DFT results

We ran HSE06 on Ti migration by the interstitial mechanism in 4H-SiC (P63mc) (path: the lowest for long-range travel within one plane, charge +2) (remark: the supercell may bias an open shell's anisotropy; not checked against measurements) and found that its strain derivative of the migration barrier for biaxial strain in the (001) plane (tensile positive) is 127 meV/%, its (∂E_m/∂ε)_min over orientations, uniaxial stress along [100], tension positive is 15 meV/% and its upper limit over orientations of the slope of hopping barrier versus tensile strain, uniaxial loading along [100] is 99 meV/%.
We ran PBEsol on migration of the Fe interstitial in ferroelectric orthorhombic hafnium oxide (path: the lowest for long-range travel along one line, charge 0) (remark: the supercell may bias an open shell's anisotropy; not checked against measurements) and found that its strain derivative of the migration barrier for biaxial strain in the (001) plane (tensile positive) is -80 meV/% and its change in migration barrier per unit tensile strain, uniaxial stress along [100] is -56 meV/%.
When migration of the Ti interstitial in wurtzite gallium nitride (path: the lowest for long-range travel within one plane, charge +2) is calculated with HSE06 (remark: a change of spin could lower the barrier; the supercell may bias an open shell's anisotropy; not checked against measurements), the strain derivative of the migration barrier for biaxial strain in the (001) plane (tensile positive) is -80 meV/%, the (∂E_m/∂ε)_min over orientations, uniaxial stress along [100], tension positive is -94 meV/% and the upper limit over orientations of the slope of hopping barrier versus tensile strain, uniaxial loading along [100] is 50 meV/%.